DFT results

compound & symmetry & system & theory & wire-grid polarisation extinction ratio for 193 nm light [dB] & 193 nm transmittance as a wire-grid polarizer [%] \\
\hline
Sc$_2$GeO$_5$ & C2/c & - & Meep, on r²SCAN+rVV10 with the gap of HSE06 & 1.5 & 89 \\
In2GaAs3 & I-4m2 & gap: G0W0, wavelength: 193, period: 100, width: 30, height: 150 & Meep, on r²SCAN+rVV10 with the gap of G0W0@r²SCAN & 19.5 & 35 \\
Mn2Pd5Sn & Pbam & - & Meep, on r²SCAN+rVV10 & 14.3 & 26 \\
L10 PdAu & - & - & Meep, on r²SCAN & 15.1 & 25 \\
BaCu$_8$P$_4$ & I4/m & - & Meep, on r²SCAN & 22.3 & 27 \\
PbBi$_2$Te$_4$ & R$\bar{3}$m & - & Meep, on r²SCAN with the gap of HSE06 & 9.9 & 23 \\
ErZrMn4Si4 & P4/mmm & - & Meep, on r²SCAN & 26.4 & 29 \\
2H-MoTe$_2$ & P6$_3$/mmc & - & Meep, on r²SCAN+rVV10 with the gap of HSE06 & 15.5 & 28 \\
BaIn3Sn2 & C2/m & - & Meep, on r²SCAN+rVV10 & 3.6 & 27 \\
SrZnSb2 & Pnma & - & Meep, on r²SCAN+rVV10 & 9.7 & 27 \\
Sr5Si2P & I4/mcm & - & Meep, on r²SCAN & 10.9 & 23 \\
Ba2CuTeO6 & C2/m & - & Meep, on r²SCAN+U with the gap of HSE06 & 9.1 & 58 \\
HoFeC$_2$ & Amm2 & gap: HSE06, wavelength: 193, period: 100, width: 30, height: 150 & Meep, on PBEsol & 25.3 & 28 \\
YRh$_3$As$_2$ & C2/m & - & Meep, on r²SCAN & 25.0 & 28 \\
Cu$_3$Nb$_2$O$_8$ & P$\bar{1}$ & gap: own, wavelength: 193, period: 100, width: 30, height: 150 & Meep, on r²SCAN & 25.9 & 33 \\
Li$_2$Cu$_3$ & I4/mmm & - & Meep, on r²SCAN & 1.0 & 15 \\
Sb4Te2S & R-3m & - & Meep, on r²SCAN+D4 & 6.2 & 20 \\
ErMgPd & P$\bar{6}$2m & - & Meep, on r²SCAN & 11.4 & 24 \\
hcp Co & P6$_3$/mmc & - & Meep, on r²SCAN & 9.6 & 22 \\
VFe & Fd$\bar{3}$m & - & Meep, on r²SCAN & 11.1 & 28 \\
V$_5$ZnGa$_4$ & P4/mmm & - & Meep, on r²SCAN & 22.8 & 37 \\
CaPtP & Pmc2$_1$ & - & Meep, on r²SCAN+rVV10 & 24.1 & 28 \\
Ba$_3$Al$_2$Ge$_3$ & Cmcm & - & Meep, on r²SCAN+rVV10 & 8.8 & 25 \\
guanajuatite (Bi$_2$Se$_3$) & - & - & Meep, on r²SCAN+rVV10 with the gap of HSE06 & 8.2 & 25 \\
MgGaAlS$_4$ & Pnma & - & Meep, on r²SCAN with the gap of HSE06 & 34.7 & 15 \\
YU2Ni9 & R-3m & - & Meep, on r²SCAN & 14.5 & 29 \\
La$_4$CO$_3$ & Cmmm & - & Meep, on r²SCAN+rVV10 & 37.1 & 27 \\
Al9CrO12(BO3)2 & P1 & - & Meep, on r²SCAN+U with the gap of HSE06 & 0.1 & 96 \\
NaSnF$_5$ & C2/c & - & Meep, on r²SCAN with the gap of HSE06 & 0.0 & 97 \\
ilmenite-type MnSnO$_3$ & - & - & Meep, on r²SCAN+U with the gap of HSE06 & 14.2 & 46 \\
Y4Bi3Te & I4/mmm & - & Meep, on r²SCAN+rVV10 & 20.4 & 31 \\
La2H3O & Pn-3m & - & Meep, on r²SCAN+rVV10 & 23.7 & 31 \\